ZnSeO4 in Cmcm / hybrid DFT (HSE06) / calculated band gap Eg 4.24 eV
RuRhPt2 in I-4m2 / DFT (r2SCAN) / ε2^inter(3 eV) 16 / ε2^inter(5 eV) 4.1
Hf5Mn4Ir in P4/mmm / DFT (r2SCAN) / calculated band gap including spin-orbit coupling 0.00 eV
ZnBeGe2N4 in I-4 / DFT (r2SCAN) / EFG tensor eigenvalue Vzz for Zn -0.13 ×10²¹ V/m² / quadrupole asymmetry parameter for zinc 0.00 / absolute value of the nuclear quadrupole coupling constant of zinc 0.383 MHz / highest-frequency Zn NQR line 0.115 MHz / EFG tensor eigenvalue Vzz for Be 0.11 ×10²¹ V/m² / quadrupole asymmetry parameter for beryllium 0.00
ScPt2Ga in P63/mmc / DFT (r2SCAN) / DOS at EF 0.59 per eV per atom
Mg2InAl in R-3m / DFT (r2SCAN) / calculated band gap Eg 0.00 eV
LaTiSn3 in P63/mmc / DFT (r2SCAN) / average La Bader charge 1.47 e / average Ti Bader charge 1.07 e / average Sn Bader charge -0.85 e
Sb2Te2Se in Pnma, 121Sb Mössbauer spectroscopy / r2SCAN+rVV10 / mean IS (vs. InSb) -4.90 mm/s
Sr3Zn2Ga4 in P-6m2 / DFT (r2SCAN) / volume-normalised absorption cross-section of a small spherical particle in water over 400–700 nm 22 μm²/μm³ / volume-normalised absorption cross-section of a small spherical particle in water over 700–1350 nm 7.2 μm²/μm³
dicopper antimonide in C2/m / r2SCAN+rVV10 / volume-normalised absorption cross-section of a small spherical particle in water over 400–700 nm 17 μm²/μm³ / volume-normalised absorption cross-section of a small spherical particle in water over 700–1350 nm 3.6 μm²/μm³
Y6GeAs5 in C2/m / DFT (r2SCAN) / unscreened Drude ħω_p 2.81 eV / minimum unscreened plasma energy over polarizations 2.76 eV / lowest volume plasmon energy Ep 16.12 eV / solar absorptivity of the opaque material 62 % / light transmittance τv of a 10 nm layer 48 % / hyperbolic bandwidth 0.00 eV
SrLa3VO8 in Cmcm / DFT (r2SCAN) / volume per atom 16.2 Å^3/atom
ZnMnO3 in Pnma / r2SCAN+U shifted to the HSE06 gap / photon energy hν at the 1 per micron onset of direct absorption 3.33 eV / calculated onset–gap separation (E_onset − E_gap) 0.34 eV / photon energy hν at the 10 per micron onset of direct absorption 3.44 eV / α_dir(589 nm) 0.00 per μm / theoretical maximum power conversion efficiency of a 0.5 μm thick solar cell from direct absorption 2.3 %
IrPd3Pt12 in P4/mmm / DFT (r2SCAN) / net spin moment 0.00 μ_B/atom
NiCoGeO4 in Imma / r2SCAN+U / 4p orbital population per Ge atom (occupied states) 1.0 / DOS-weighted average of E − E_VBM over occupied Ge 4p states -5.35 eV / 2p orbital population per O atom (occupied states) 5.1 / DOS-weighted average of E − E_VBM over occupied O 2p states -3.77 eV
Na4VSe4 in P42/nmc / r2SCAN+rVV10 / volume per atom 24.9 Å^3/atom